Calculated properties

MoTe2, freestanding sheet by GGA-PBE → mean in-plane Young's modulus of the sheet 78.25 N/m
BiSbSeTe2, freestanding sheet by PW91 → mean in-plane Young's modulus of the sheet 55.10 N/m
InTe, freestanding sheet by PET-OMat-S (machine-learned potential) → mean in-plane Young's modulus of the sheet 15.51 N/m
InCl, freestanding sheet by SevenNet-0 (machine-learned potential) → mean in-plane Young's modulus of the sheet 9.37 N/m
Ti3S5Se, freestanding sheet by PET-OMAD-S (machine-learned potential) → mean in-plane Young's modulus of the sheet 65.65 N/m
Bi2Te3, sheet by PBE+D4 → mean in-plane Young's modulus of the sheet 52.08 N/m
AgSbBr4, sheet by GGA-PBEsol → mean in-plane Young's modulus of the sheet 11.36 N/m
CdF2, sheet by GGA-PBEsol → mean in-plane Young's modulus of the sheet 39.32 N/m
TiSeTe, freestanding sheet by SevenNet-l3i5 (machine-learned potential) → mean in-plane Young's modulus of the sheet 35.81 N/m
HfS2, freestanding sheet by GGA-PBE → mean in-plane Young's modulus of the sheet 78.26 N/m
Ta2SiS2, sheet by PET-OMAD-S (machine-learned potential) → mean in-plane Young's modulus of the sheet 50.83 N/m
GaN, freestanding sheet by PET-OMAD-S (machine-learned potential) → mean in-plane Young's modulus of the sheet 105.5 N/m
BN, freestanding sheet by rSCAN → mean in-plane Young's modulus of the sheet 292.9 N/m
BaSb2Te4, freestanding sheet by CHGNet 0.3.0 (machine-learned potential) → mean in-plane Young's modulus of the sheet 8.24 N/m
InS, sheet by PET-OMat-S (machine-learned potential) → mean in-plane Young's modulus of the sheet 50.04 N/m
GaTe, sheet by GGA-PBEsol → mean in-plane Young's modulus of the sheet 59.35 N/m